Calculated properties

HSEsol predicts that TaRbAs$_{2}$ (space group #122) has a calculated VBM–CBM gap of 0.7 eV.